DFT results

Ca₂MgTe₃ (space group Cmcm, #63) by GGA-PBEsol (remark: doubtful: the cell and its end members may not have kept one structure) => energy of mixing from MgTe and CaTe in the P63mc structure 27.42 meV/atom